DFT results

Q: What does HSE06 give for Ba2LaTaO6 in C2/m, monoclinic?
A: The calculated least direct gap is 5.23 eV, the calculated band gap with spin-orbit coupling is 5.09 eV, the density is 7.12 g/cm³ and the energy above competing phases is -14 meV/atom.

Q: What does r2SCAN give for HgCrO4 in Cmcm, orthorhombic?
A: The calculated least direct gap is 1.74 eV and the calculated band gap with spin-orbit coupling is 1.70 eV.

Task: estimate the an independent-particle absorption spectrum (r2SCAN+rVV10, shifted to HSE06's gap) result for BaIn2Sb4 in Pnma.
Answer: calculated height of the onset of absorption above the band gap 0.32 eV, birefringence at 589 nm 0.944 and refractive index at 589 nm 4.66

Q: What does r2SCAN+rVV10 give for Cu3GaTe4 in Pmn21?
A: The bulk modulus is 61 GPa.

Task: estimate the r2SCAN+DMFT at 600 K with a fixed double counting, paramagnetic, with an assumed rate for phonons result for Mn4Al11 in P-1.
Answer: resistivity at 600 K by DMFT 522 μΩ cm

Task: estimate the r2SCAN result for the (011) In5Se5Br surface in Pmn21, orthorhombic.
Answer: surface energy 0.27 J/m2

Q: What does r2SCAN give for the (001) Hf2ZrN4 surface in Pnma, orthorhombic?
A: The surface energy is 1.47 J/m2.

Task: estimate the HSE06+D3 result for Cu2InSe3 in Cc, monoclinic.
Answer: volume 22.1 Å³/atom

Task: estimate the r2SCAN result for K4BeP2 in R-3m, rhombohedral.
Answer: bulk modulus 19 GPa

When CaSn(BO3)2 (R-3) is measured, the size of the birefringence is 0.118 (nordenskioldine) and the refractive index is 1.66 (nordenskiöldine, dolomite type, at 589 nm, along c, natural mineral).
Q: What does HSE06, of the electrons alone, at long wavelengths give for CaSn(BO3)2 in R-3?
A: The birefringence is 0.115 and the refractive index is 1.725.

Task: estimate the HSE06+D3 result for stibioclaudetite (SbAsO3).
Answer: calculated band gap 4.46 eV

Q: What does r2SCAN+rVV10 give for CdBeSe2 in I-42d, tetragonal?
A: The bulk modulus is 66 GPa.

Q: What does r2SCAN, from the optical spectrum give for YPdZn in Pnma, orthorhombic?
A: The plasma energy of the free electrons is 4.10 eV.

Task: estimate the PBEsol result for MoSi2-type Ti2Zn.
Answer: phonon-limited resistivity at 300 K along the best direction 45.01 μΩ cm, ratio of the highest to the lowest resistivity by direction 1.09, phonon-limited resistivity at 77 K by Ziman's formula 6.62 μΩ cm, rise of the phonon-limited resistivity with temperature at 300 K 0.371 % per K, Drude lifetime of the electrons at 300 K 6.6 fs and plasma energy in PBEsol 4.01 eV

Task: estimate the r2SCAN result for the (11-21) Nb2Fe3Co surface in P63/mmc, hexagonal.
Answer: surface energy 2.78 J/m2

Q: What does r2SCAN give for K3LaTe2O9 in P63/mmc, hexagonal?
A: The density is 4.51 g/cm³, the energy above competing phases is -29 meV/atom and the cohesive energy is 4.38 eV/atom.

Task: estimate the r2SCAN result for Ca2Pd6Be in Fm-3m.
Answer: bulk modulus 112 GPa

Task: estimate the r2SCAN's bands fitted to HSE06's (with spin-orbit coupling) result for MgBeTe2 in I-42d, tetragonal.
Answer: band gap of the bands used, in HSE06 with spin-orbit coupling 2.58 eV

Q: What does r2SCAN give for Ti4Ge3Si in P21/m?
A: The shear modulus is 85 GPa and the Young's modulus is 211 GPa.

Task: estimate the r2SCAN result for the (221) Cu3Au-type MnPt3 surface.
Answer: surface energy 1.99 J/m2

Q: What does r2SCAN give for Hf3Ni3Sb4 in I-43d, cubic?
A: The electronic permittivity is 28.10, the lowest optical vibration at Γ is 76 cm⁻¹, the highest vibration at Γ, with the longitudinal shift is 283 cm⁻¹ and the mean frequency of the polar vibrations is 119 cm⁻¹.

Q: What does DD-r2SCANH with spin-orbit coupling give for SrInAlTe4 in P4/nbm, tetragonal?
A: The calculated band gap is 1.62 eV.

Q: What does r2SCAN+rVV10 give for FeB2 in Pnma?
A: The formation energy is -0.16 eV/atom.

Task: estimate the r2SCAN+rVV10 result for La2SiO5 in C2/c, monoclinic.
Answer: volume 15.2 Å³/atom

Q: What does Boltzmann equation in r2SCAN give for Ba3CoO5 in P4/ncc, tetragonal (temperature: 300, grain: 50) (remark: without scattering by spins)?
A: The mean lattice thermal conductivity at 300 K by the Boltzmann equation in r2SCAN is 1.26 W/(m K), the lattice thermal conductivity in its worst direction at 300 K by the Boltzmann equation in r2SCAN is 1.25 W/(m K), the ratio of the best direction's lattice thermal conductivity to the worst's at 300 K by the Boltzmann equation in r2SCAN is 1.03 and the mean lattice thermal conductivity in r2SCAN at 300 K in grains of 50 nm is 1.1 W/(m K).

Task: estimate the r2SCAN result for InSb2Te4 in R-3m, rhombohedral.
Answer: density 6.28 g/cm³, energy above competing phases 51 meV/atom, cohesive energy 2.55 eV/atom and states at Fermi level 0.46 per eV per atom

Task: estimate the r2SCAN, with HSE06's ε∞ result for fresnoite-type K2V3O8.
Answer: largest coupling of a longitudinal thickness vibration 9.8 % and largest longitudinal piezoelectric voltage coefficient 302.3 mV m/N

Q: What does Boltzmann equation in r2SCAN+rVV10, with Se's mass set to 200.6 give for Si2Se in Cmcm, orthorhombic (temperature: 300, mass of: Se, mass: 200.6) (remark: without scattering by electrons)?
A: The lattice thermal conductivity along b at 300 K by the Boltzmann equation in r2SCAN, with one element's mass changed is 1.27 W/(m K) and the lattice thermal conductivity along c at 300 K by the Boltzmann equation in r2SCAN, with one element's mass changed is 22.55 W/(m K).

Task: estimate the HSE06 result for Ag2Mg2F7 in Fd-3m, cubic.
Answer: calculated band gap 0.00 eV

Task: estimate the r2SCAN+rVV10 result for Pd7Se2 in P21/c, monoclinic.
Answer: magnetic moment 0.00 μB/atom

Task: estimate the r2SCAN result for Y3NiAl3Ge2 in P-62m, hexagonal.
Answer: London penetration depth without defects in r2SCAN, with any correction for spin-orbit coupling 73 nm, coherence length without defects in r2SCAN, with any correction for spin-orbit coupling 1049 nm, product of λ and the phonons' mean square energy in r2SCAN, with any correction for spin-orbit coupling 216 meV² and logarithmic mean energy of the phonons that couple in r2SCAN, with any correction for spin-orbit coupling 20.3 meV

Task: estimate the HSE06 result for Sc6ReO12 in R-3, rhombohedral.
Answer: calculated least direct gap 1.77 eV